Calculated properties

[PBEsol] diffusion of the interstitial B along the (103)[010] symmetric tilt grain boundary in C11b WSi2 (remark: not checked against measurements): segregation energy from the same defect in bulk WSi2 (negative if bound) = -1.51 eV
[HSE06] HfO2 in Pca21, C on O's site next to N on O's site, charge 0, spin 1/2, on the O site with 4 Hf at a mean 2.18 Å and the O site with 4 Hf at a mean 2.18 Å, about C1 symmetry, nucleus: C with 1 N at 1.45 Å and 4 Hf at 2.18 to 2.57 Å, part of the defect and with the most spin (remark: the electron may be partly the host's own): isotropic ¹³C hyperfine coupling a = 43.4 MHz, axial ¹³C hyperfine coupling b (A∥ = a + 2b) = 51.4 MHz, net spin on the atom (in its Voronoi cell) = 0.547 electrons, net s spin on the atom (in its PAW sphere) = 0.016 electrons, net p spin on the atom (in its PAW sphere) = 0.277 electrons
[RPBE//r2SCAN+rVV10] clean Si(111) (2×2) reconstructed with adatoms, reaction SnCl4(g) → SnCl3* + Cl* (dissociative adsorption; SnCl3 goes to the Si rest atom and Cl to the Si adatom) at an adatom and the nearest rest atom (bare Si and bare Si), 1.54 nm² surface cell (remark: not checked against measurements): adsorption energy before reaction (negative if bound) = -0.38 eV, reaction energy (from the separated reactants to the product) = -2.04 eV
[PBEsol] α-cristobalite SiO2(101) with 4.9 single silanols per nm², band of the antisymmetric Hf-Cl stretch of Cl bonded to Hf (mixed with the skeletal bend at Si bonded to four O; 2 modes per cell) at the reacting site after the step Si-O-H* + HfCl4 → Si-O-HfCl3* + HCl (earlier: SiCl4 binds at O-H and loses Cl as HCl, then H2O replaces the grafted group's Cl with OH, releasing HCl (three times)), 1.6 nm² cell (remark: not checked against measurements; the product may have lower forms; less sure, as it couples to atoms that were held; rough, from few k-points): infrared intensity (per cell, summed over both in-plane directions) = 120 km/mol
[rev-vdW-DF2] reaction Al(CH3)3* → Al(CH3)2* + CH3* on Al/Ir-terminated IrAl(110) precovered with 9.8 F per nm², 1.02 nm² surface supercell (remark: this method missed its lab check on clean surfaces' barriers; the layer has a lower arrangement that the search missed; the surface itself rearranges; the layer rearranges into a higher form than its reference, and a lower one may exist; the search may have missed a lower arrangement of the layer; may include a further rebuilding of the surface; the clean surface was searched harder than the layer; an earlier saddle may be higher; the clean surface's value is doubtful; it binds differently on the clean surface): energy of the transition state less that on the clean surface, both relative to the gas = -0.60 eV
[DD-r2SCAN] diamond (C), nearest-neighbor Mg_C–O_C pair, most stable configuration of each charge state: transition level above valence band (-1/-2) = 4.15 eV, pressure coefficient of the transition level's height above the valence band (-1/-2) = 1 meV/GPa, pressure coefficient of the transition level's depth below the conduction band (-1/-2) = 5 meV/GPa
[RPBE] a single Mn adatom at an A step (with a square microfacet) of Au(111): energy at the step's foot relative to the terrace = -0.713 eV
[r2SCAN+rVV10//rev-vdW-DF2] the reaction CH3C(O)2CHC(CH)O* → CH3C(O)2CHC(C)O* + H* on Ir(100) (remark: the same calculation in rev-vdW-DF2 missed its lab check): activation barrier from the adsorbed reactant = 0.86 eV
[r2SCAN] a-Ga-Zn-O (cation ratio Ga:Zn = 2:1), Zn atom (bonded to 4 O and 1 H; to 5 O without the defect; 1.92 Å from the defect) at an O vacancy holding one H (charge +1; as H on metal; the missing O was bonded to 2 Ga and 1 Zn; nearest metals Ga at 1.7 Å, Zn at 2.0 Å, Ga at 2.5 Å, Zn at 2.9 Å and Ga at 3.1 Å) (remark: not checked against measurements; a learned potential made the glass; includes a lasting rearrangement of the glass; without the cell's charged background, about 0.2 eV higher per unit of positive charge; with the core hole its sign may differ): initial-state Zn 1s binding-energy shift (relative to its element's mean in the defect-free film) = 0.54 eV, initial-state Zn 1s binding-energy shift (relative to the same atom without the defect) = 0.35 eV
[one-shot HSE06 on r2SCAN+rVV10 orbitals and geometries] a free-standing (001) film of 6 cation layers cut from monoclinic (P21/c) HfO2, 2×1 cell, bare, doped with 2 Lu for Hf and 1 O vacancy per 53 Å² cell, dopants in the middle layers (remark: not checked against measurements): solution energy (taking up bixbyite Lu2O3 and giving off monoclinic HfO2) = 0.770 eV per Lu
[r2SCAN] Sn_Zn defect near the interface between amorphous Al2O3 and the amorphous InGaZn4O7 beneath it, 2.7 Å from interface 2 in a-InGaZn4O7, coordinated by 4 O (remark: one site in one model; a metastable level in HSE06; the glass itself may hold the carrier; not converged with the cell's size; the same calculation in HSE06 missed its lab check): transition level above valence band of amorphous InGaZn4O7 (+1/0) = 0.71 eV
[rev-vdW-DF2] Al(C2H5)3 adsorbed on Al-terminated θ-CuAl2(001) precovered with 2.2 Me-amd per nm², 1.83 nm² cell, Me-amd: N,N'-dimethylacetamidinate (remark: this method missed its lab check on clean surfaces; the surface itself rearranges; the layer has a lower arrangement that the search missed; the clean surface's cell may differ in width): change in adsorption energy from the clean surface (positive if weaker) = 0.01 eV
[transition-state theory on RPBE-D3(0) on r2SCAN+rVV10 geometries] single Se atom on freestanding graphene with a pore formed by removing one C₆ ring and replacing the 6 edge atoms with O (remark: not checked against measurements; the atom probably desorbs more easily than it passes; assumes that the spin changes freely; rough, by a factor of ten or more; no tunnelling): log10 of the rate of crossing the barrier through the sheet in s⁻¹ (from where it lands, 25 °C) = -12.6, log10 of the rate of crossing the barrier through the sheet in s⁻¹ (from where it lands, 400 °C) = 1.6
[r2SCAN] TiSi2 in Cmcm, decohesion between adjacent (110) planes, C49 phase in the a < c < b setting, cut between layers 0.70 Å apart, Ti termination on both surfaces (remark: r2SCAN probably overstates the clean faces' magnetism): rigid separation energy (at a rigid opening of 1.05 Å) = 2.412 J/m², rigid separation energy (at a rigid opening of 1.4 Å) = 3.016 J/m², rigid separation energy (at a rigid opening of 1.9 Å) = 3.560 J/m², rigid separation energy (at a rigid opening of 2.6 Å) = 3.948 J/m², rigid separation energy (at a rigid opening of 3.6 Å) = 4.209 J/m², rigid separation energy (rigidly separated, far apart) = 4.332 J/m²
[HSE06] tetragonal GeO2, Fe_Ge, charge +1, spin 3/2, about D2h symmetry: net spin on all the Fe atoms = 2.87 electrons, net spin on all the Ge atoms = 0.03 electrons, net spin on all the O atoms = 0.10 electrons
[PBEsol] isolated Al adatom on Pt(111) under 1.5% biaxial tensile strain: distance to the nearest Pt atom (at the easiest hop's saddle) = 2.33 Å, height above the clean surface's outermost atom (at the easiest hop's saddle) = 1.71 Å, Bader charge (at the easiest hop's saddle) = 1.42 e, magnitude of its Hirshfeld spin moment (at the easiest hop's saddle) = 0.00 μB
[rev-vdW-DF2] SiHCl2 adsorbed on the N(CH3)2-precovered Si-terminated NbSi2(10-12) surface (3.9 N(CH3)2/nm²), 1.53 nm² surface supercell (remark: the surface itself rearranges; the layer rearranges into a higher form than its reference, and a lower one may exist): net Bader charge on the adsorbate = -0.59 e, work function change on adsorption = 0.49 eV, highest harmonic wavenumber of the adsorbate = 2105 cm-1
[RPBE//rev-vdW-DF2] the reaction Mo(NH3)Cl5* → Mo(NH2)Cl5* + H* on Mo/N-terminated β-Mo2N(001) (remark: the path may rise further; only an estimate, as no saddle converged): activation barrier from the adsorbed reactant = 0.84 eV
[r2SCAN+rVV10//rev-vdW-DF2] the reaction MoCp2Cl2* → MoCpCl2* + (Cp)* on Mo(110) precovered with 9.1 NH per nm², 1.75 nm² cell (remark: the same calculation in rev-vdW-DF2 missed its lab check on clean surfaces' barriers; the layer has a lower arrangement that the search missed; the layer rearranges into a higher form than its reference, and a lower one may exist; the clean surface's value is doubtful; the clean surface was searched harder than the layer; only an estimate, as no saddle converged; it binds differently on the clean surface): energy of the transition state less that on the clean surface, both relative to the gas = 2.03 eV
[r2SCAN+rVV10 with PBEsol's Born charges and ε∞] KNbO3 (perovskite), 0% biaxially strained (110) film, R3m structure, pseudo-cubic axes a ≤ b, single-domain fixed-strain response at 0 K (remark: this method missed its lab check; the cell is polar, so this may be a frozen ferroelectric's response; one mode may be slightly unstable): mean static permittivity = 41.3, static permittivity normal to the film = 34.1, static permittivity along a = 41.0, static permittivity along b = 41.0, static permittivity along c = 41.9
[r2SCAN] amorphous In-Zn oxide (In:Zn = 1:5), O atom (bonded to 1 In and 3 Zn; 3.23 Å from the defect) at an O vacancy holding one H (charge +1; as H on metal; the missing O was bonded to 4 Zn; nearest metals Zn at 1.9 Å, Zn at 2.0 Å, Zn at 2.2 Å, Zn at 2.3 Å and Zn at 2.7 Å) (remark: not checked against measurements; a learned potential made the glass; without the cell's charged background, about 0.2 eV higher per unit of positive charge; with the core hole its sign may differ): initial-state O 1s binding-energy shift (relative to its element's mean in the defect-free film) = 0.28 eV, initial-state O 1s binding-energy shift (relative to the same atom without the defect) = 0.07 eV
[PBEsol on rescaled r2SCAN geometries] HfB2 in P6/mmm, F_i, p(F2) = 1 bar, compound formation neglected (remark: not checked against measurements): log10 of the solubility in F atoms per host atom (100 °C) = -50.1, log10 of the solubility in F atoms per host atom (400 °C) = -29.9, log10 of the solubility in F atoms per host atom (800 °C) = -20.6
[HSE06] beta-Si3N4, Ir_i, charge -2, spin 1/2, about C3h symmetry, nucleus: Si with 4 N at 1.71 to 1.74 Å, 3.98 Å from the atom with the most spin, mean of 6 alike (remark: this charge is never the stable one): net spin on the atom (in its Voronoi cell) = 0.002 electrons, net p spin on the atom (in its PAW sphere) = 0.001 electrons, net d spin on the atom (in its PAW sphere) = 0.001 electrons
[HSE06//r2SCAN+rVV10] Ge(100)-(2×1), with one Cl on each dimer atom, after adsorbing 6.3 O per nm², 1.28 nm² cell (remark: a rebuilt layer, which a real surface needn't reach; r2SCAN+rVV10 missed its lab check on level shifts): highest occupied level of the slab's upper half (relative to vacuum) = -6.68 eV, lowest unoccupied level of the slab's upper half (relative to vacuum) = -4.80 eV
[r2SCAN+rVV10] rock salt Zn0.67Mg0.33O with Se on 8.33% of the anion sites, fully relaxed Zn32Mg16O44Se4 supercell, one special quasi-random structure (remark: not checked against measurements): lattice constant a = 4.367 Å
[HSE06 on r2SCAN geometries] amorphous 4:2:3 indium-gallium-zinc oxide, O atom (neighbours Ga at 1.82 Å (which has 2 O), Zn at 1.97 Å (4 O), In at 2.10 Å (5 O); 2.95 Å from the defect) at an O vacancy holding one H (charge 0; as H on metal; the missing O was bonded to 1 In, 1 Ga and 1 Zn; nearest metals Ga at 2.1 Å, Zn at 2.2 Å, In at 2.5 Å, Zn at 3.0 Å and Zn at 3.5 Å) (remark: not checked against measurements; a learned potential made the glass; it may ionize in a larger cell; this form is never the stable one in HSE06): isotropic ¹⁷O hyperfine coupling = -59.2 MHz, principal ¹⁷O hyperfine value (smallest in size) = -44.4 MHz, principal ¹⁷O hyperfine value (middle in size) = -45.9 MHz, principal ¹⁷O hyperfine value (largest in size) = -87.3 MHz
[PBEsol on rescaled r2SCAN geometries] Ta in Im-3m, bound vacancy–argon pair, p(Ar) = 1 bar, vacancies in thermal equilibrium, compound formation neglected (remark: not checked against measurements): log10 of the solubility in Ar atoms per host atom (100 °C) = -101.4, log10 of the solubility in Ar atoms per host atom (400 °C) = -58.7, log10 of the solubility in Ar atoms per host atom (800 °C) = -38.8
[RPBE//rev-vdW-DF2] dissociation of adsorbed SiH3Cl into adsorbed SiH3 and Cl on the Ni-covered, Si-terminated NiSi2(111) surface (15.6 Ni nm⁻²), 1.15 nm² surface supercell (remark: it binds differently on the clean surface): energy of the transition state less that on the clean surface, both relative to the gas = -1.44 eV
[RPBE//rev-vdW-DF2] Mo((CH3)3CN)2(N(CH3)2)2 adsorbed on Si-terminated tetragonal MoSi2(112) precovered with 4.8 Cl per nm², 1.65 nm² surface supercell (remark: the same calculation in rev-vdW-DF2 missed its lab check on clean surfaces; the surface itself rearranges; the layer rearranges into a higher form than its reference, and a lower one may exist; it binds differently on the clean surface): change in adsorption energy from the clean surface (positive if weaker) = 2.68 eV
[r2SCAN] a-In-Ga-O (cation ratio In:Ga = 1:2), O atom (bonded to 2 In and 2 Ga; 2.13 Å from the defect) at an O vacancy with one H 3.6 Å away (charge -1; as H on metal; the missing O was bonded to 1 In and 2 Ga; the metals nearest to the vacant site are In at 1.5 Å, Ga at 1.7 Å, In at 2.5 Å, Ga at 3.0 Å and Ga at 3.3 Å) (remark: not checked against measurements; a learned potential made the glass; metals trap two of the electrons, and in HSE06 such forms are almost never as stable as charge +1; without the cell's charged background, about 0.2 eV higher per unit of positive charge; with the core hole its sign may differ): initial-state O 1s binding-energy shift (relative to its element's mean in the defect-free film) = 0.35 eV, initial-state O 1s binding-energy shift (relative to the same atom without the defect) = -0.01 eV
[optB86b-vdW] bilayer of GaSe-type Ga2SSe (S-Ga-Ga-Se from the bottom) sliding from AbbA BaaB to AbbA CbbC stacking, stacking order: bottom → top, anions: uppercase (remark: not checked against measurements): lattice constant (fixed at the lone layer's) = 3.684 Å, change in the electrostatic potential step (vacuum above minus below) = 0.6 mV, switchable 2D polarization (half the magnitude of the change in the vertical dipole per area) = 0.003 pC/m
[r2SCAN] amorphous In-Ga-Zn oxide (In:Ga:Zn = 1:1:4), Zn atom (bonded to 4 O at 1.86 to 2.12 Å), defect-free, quenched sample 6 (remark: such values missed their lab check; a learned potential made the glass): quadrupole coupling C_Q of ⁶⁷Zn = -27.4 MHz, field-gradient asymmetry η = 0.43